Computed values

monoclinic intermetallic Au6In5 (C2/m) was studied in MACE-MPA-0 (machine-learned potential), where its energy of formation equals -0.19 eV per atom. Within WC, tetragonal Ca3HfZrO7 (calcium hafnium zirconium oxide) (I4mm) (remark: doubtful: it includes the strain energy of another functional's geometry) is found to have an energy of formation of -3.34 eV per atom.